Q: What does r2SCAN+D3(BJ) give for a 2D sheet of ordered Hf0.75Zr0.25S1.25Se0.75 (Pm) (1 layer)?
A: The electron effective mass m* is 0.38 m_e.

Q: What does PBEsol give for Al2InB3N6 (Cm)?
A: The electron effective mass m* is 0.42 m_e.

Q: What does PBE give for Cs2Ga2Cl3F3 (R3m) (remark: doubtful)?
A: The electron effective mass m* is 0.64 m_e.

Q: What does PBE+D3(BJ) give for ordered W0.5Mo0.5S0.5Te1.5 (Pmn21)?
A: The electron effective mass m* is 0.68 m_e.

Q: What does r2SCAN give for SnSiGeN4 (Pm)?
A: The electron effective mass m* is 0.29 m_e.

Task: estimate the BLYP result for MgCd4ZnSeS5 (Pm).
Answer: electron effective mass m* 0.16 m_e

Q: What does PBE+U give for the silver bismuth molybdenum oxide AgBiMo2O8 (I-4)?
A: The electron effective mass m* is 1.57 m_e.

Task: estimate the LDA result for BN (boron nitride) (Fmm2).
Answer: electron effective mass m* 0.47 m_e

Task: estimate the LDA result for ScInSiGeO7 (P1).
Answer: electron effective mass m* 0.46 m_e

Q: What does PBEsol+D3(BJ) give for a 2D sheet of Bi2Te3 (bismuth telluride) (R-3m) (1 layer)?
A: The electron effective mass m* is 0.09 m_e.

Q: What does PBE+D3(BJ) give for WSSe (R3m)?
A: The electron effective mass m* is 0.52 m_e.

Q: What does LDA give for a 2D sheet of CuI (copper(I) iodide) (P3m1) (2 layers)?
A: The electron effective mass m* is 0.27 m_e.

Task: estimate the r2SCAN result for InAlAs2 (Cm).
Answer: electron effective mass m* 0.09 m_e

Task: estimate the r2SCAN+D3(BJ)-ATM result for Cs3K9In2As6 (Pm).
Answer: electron effective mass m* 0.19 m_e

Q: What does LDA give for ordered MgAl1.5In0.5S4 (R-3m)?
A: The electron effective mass m* is 0.33 m_e.

As measured, Nb2O5 (phase not stated) has an electron mass of 3 m_e (density-of-states).
Task: estimate the WC result for B-Nb2O5 (C2/c).
Answer: electron effective mass m* 1.18 m_e

Task: estimate the PBEsol result for GeSn2N4 (I-42d).
Answer: electron effective mass m* 0.10 m_e

Q: What does PBEsol give for a 2D sheet of tin zirconium oxide SnZrO4?
A: The electron effective mass m* is 0.36 m_e.

Task: estimate the PBE result for ordered Sr0.5Ca0.5HfO3 (I-42m).
Answer: electron effective mass m* 0.82 m_e

Q: What does PBE+D3 give for SiCO4 (C2221)?
A: The electron effective mass m* is 0.56 m_e.

Q: What does r2SCAN give for Hf3SiO8 (Immm)?
A: The electron effective mass m* is 0.88 m_e.

Q: What does r2SCAN+rVV10 give for spinel Y2CdSe4?
A: The electron effective mass m* is 0.20 m_e.

Task: estimate the MS2 result for OsRuAl4 intermetallic (C2/m) (remark: doubtful: the gap is so narrow that the bands may be inverted).
Answer: electron effective mass m* 0.81 m_e

Q: What does PBEsol give for Bi2SeS2 (Pnma)?
A: The electron effective mass m* is 0.30 m_e.

Q: What does PBE give for NaAuCu2Hg2I8 (F222)?
A: The electron effective mass m* is 0.18 m_e.

Task: estimate the rev-vdW-DF2 result for a sheet of InOBr (Pmmn) (1 layer).
Answer: electron effective mass m* 0.34 m_e

Measurements on GaSe (hexagonal, P63/mmc) find an electron mass of 1.6 m_e (along c).
Task: estimate the PBE+D3(BJ) result for 3R-gallium selenide.
Answer: electron effective mass m* 0.11 m_e

Task: estimate the PBEsol result for a 2D sheet of CdMnBr3Cl.
Answer: electron effective mass m* 0.74 m_e

Task: estimate the PBE result for ordered CdSe0.2Te0.8 (R3m).
Answer: electron effective mass m* 0.05 m_e

Task: estimate the PBE result for ordered WS1.5Se0.5 (Cm) (remark: doubtful).
Answer: electron effective mass m* 0.50 m_e

Q: What does rev-vdW-DF2 give for the cesium palladium platinum selenide Cs2Pd2PtSe4 (Fmmm)?
A: The electron effective mass m* is 1.08 m_e.

Q: What does PBE+D3(BJ) give for a 2D sheet of hafnium platinum sulfide HfPt2S6 (P-31m) (1 layer)?
A: The electron effective mass m* is 1.12 m_e.